Simulation summary

| Crystal | System | Functional | Remark | Core-level Zn 2p binding-energy shift (relative to its element's mean in the defect-free film) [eV] |
|---|---|---|---|---|
| amorphous In-Zn mixed oxide with a molar In-to-Zn ratio of 1:1 | Zn atom (neighbours O at 1.97, 2.00 and 2.07 Å; H at 1.65 Å; nearest metal Zn at 2.67 Å; 1.65 Å from the defect) at interstitial H (charge -1; as H on metal; nearest metals Zn at 1.6 Å, In at 1.9 Å, Zn at 2.4 Å, Zn at 2.7 Å and In at 2.8 Å) | HSE06 ΔSCF on r2SCAN geometries | not checked against measurements; a learned potential made the glass; usually not the lowest form at this charge; without the cell's charged background, about 0.2 eV higher per unit of positive charge | 0.19 |